We ran HSE06 on InAl4Sb2P3 in Cm, no. 8 and found that its computed band gap is 1.5 eV.

We ran HISS+SOC on Ta6CSb in R-3, no. 148 and found that its computed band gap is 0.0 eV.